Calculated properties

With r2SCAN, we obtain for Sc2AgAl (P4/mmm) a G-modulus of 40 GPa and an E of 105 GPa. With r2SCAN, we obtain for the hexagonal Ni3Ti2Ge (10-12) surface (P63/mmc, #194) a work function Φ of 3.75 eV.